DFT results

| Formula | Symmetry | Theory | Remark | Energy of mixing ΔE_mix (reference states: Ga4AsBi3 and B4AsBi3, both in space group I-42m) [meV atom⁻¹] |
|---|---|---|---|---|
| monoclinic GaB3AsBi3 | Cm | LAK | doubtful: it includes the strain energy of another functional's geometry | 97.13 |